DFT results

HSE06 predicts that tetragonal GaSbO4 (gallium antimonate) (space group I41md, No. 109) has a computed energy band gap of 2.84 eV. r2SCAN predicts that YCu3S3 (space group R-3) has a computed energy band gap of 1.51 eV. In experiments on YCu3S3 (trigonal, P-3), the band gap is 1.78 eV (conductivity). QSGW predicts that GeSi4O2S4 (space group I-4m2) has a computed energy band gap of 4.53 eV. HSE06 gives Rb12Th6Se19 (space group Cm) a computed energy band gap of 2.91 eV. HSE06 predicts that GeBO3 (space group R-3) has a computed energy band gap of 4.88 eV. HSEsol gives Rb4LiSn8TeBr3Cl16 (space group P1) a computed energy band gap of 3.53 eV. r2SCANh predicts that LiSi2As3 (space group Cmc21) has a computed energy band gap of 1.87 eV. r2SCAN predicts that monoclinic SrTa4O8 (space group Cm, No. 8) has a computed energy band gap of 0.00 eV. PBEsol gives rhombohedral KNaTaWO6 (space group R3m, No. 160) a computed energy band gap of 0.00 eV. HSE06 predicts that orthorhombic LaGaGeO5 (space group Pbam, No. 55) has a computed energy band gap of 4.54 eV. r2SCAN+rVV10 gives tetragonal In5Al4P9 (space group I-4m2, No. 119) a computed energy band gap of 1.84 eV. HSE06 gives orthorhombic LiIn3GaP3TeS (space group Imm2, No. 44) a computed energy band gap of 1.04 eV. HSE06 gives tetragonal Mg3InGaSn3Sb8 (space group P-4, No. 81) a computed energy band gap of 0.50 eV. HSE06 predicts that tripod kagome Nd3Mg2Sb3O14 (remark: 4f levels left out) has a computed energy band gap of 4.65 eV. HSE06 gives SnBiPS (space group Pmn21) a computed energy band gap of 0.38 eV. HSE06 gives B1 radium selenide a computed energy band gap of 3.06 eV.